When GeSi2O6 (C2) (+2.4% (001) biaxial strain, out-of-plane dimension fixed) is calculated with PBE, the electron effective mass is 0.55 m_0.
When Li2VNbO6 (R-3) is calculated with r2SCAN (remark: doubtful), the electron effective mass is 0.62 m_0.
When SnGe3O8 (Immm) (-2.4% uniaxial strain along [010]) is calculated with PBEsol, the electron effective mass is 0.21 m_0.
When In5ScN6 (R3) (on the lattice of In5AlN6) is calculated with r2SCAN, the electron effective mass is 0.15 m_0.